DFT results

Compound & Symmetry & Method & Result & measured \\
\hline
AgBiSeCl2 & Cmcm & r2SCAN & magnetic moment per atom 0.00 μB/atom & - \\
Li3VS4 & I-42m & r2SCAN+rVV10 & calculated density 2.06 g/cc; signed distance to the hull of all other phases (positive above) 29 meV per atom; cohesive energy E$_{c}$ 3.99 eV/atom & - \\
tetragonal Ag$_{2}$AcBS$_{4}$ & I$\bar{4}$2m & PBE & ΔH$_{f}$ -0.86 eV/atom & - \\
NaLi2AlH6 & P-3 & r2SCAN & ΔH$_{f}$ -0.31 eV/atom & - \\
tetragonal InBa$_{2}$O$_{3}$Br & P4/nmm & r2SCAN+rVV10 & bulk modulus B 67 GPa & - \\
Ta5Al3C & P63/mcm & PBE & calculated density 11.78 g/cc; signed distance to the hull of all other phases (positive above) 39 meV per atom; cohesive energy E$_{c}$ 6.89 eV/atom; N(E$_{F}$) 0.33 per eV per atom & - \\
hexagonal AgMg$_{5}$ & P$\bar{6}$2m & r2SCAN & ΔH$_{f}$ -0.06 eV/atom & - \\
FeCO3 & C2/c & r2SCAN+U+rVV10 & magnetic moment per atom 0.00 μB/atom & - \\
tetragonal MnCsAs & P4/nmm & r2SCAN & bulk modulus B 18 GPa & - \\
monoclinic Ti$_{3}$Sc$_{2}$Te$_{4}$ & C2/m & PBEsol & magnetic moment per atom 0.00 μB/atom & - \\
rhombohedral Tc$_{2}$LaKO$_{6}$ & R$\bar{3}$ & r2SCAN+rVV10 & magnetic moment per atom 0.00 μB/atom & - \\
LiMn2ScO6 & R3 & r2SCAN+U & ΔH$_{f}$ -2.48 eV/atom & - \\
NaBF4 & P21/m & r2SCAN & calculated density 2.63 g/cc; signed distance to the hull of all other phases (positive above) 22 meV per atom & NaBF4 (phase not stated): density = 2.47 g/cm³ (298 K, orthorhombic crystals) \\
cubic TcCrK$_{2}$O$_{6}$ & Fm$\bar{3}$m & r2SCAN & volume per atom 11.4 Å3/atom & - \\
tetragonal Al$_{2}$Ba$_{3}$O$_{5}$Cl$_{2}$ & I4/mmm & DD-r2SCANH with spin-orbit coupling & E$_{g}$^dir − E$_{g}$ (DD-r2SCANH) 0.54 eV & - \\
trigonal CuLuP$_{2}$Se$_{6}$ & P31c & r2SCAN+rVV10 & volume per atom 24.6 Å3/atom & - \\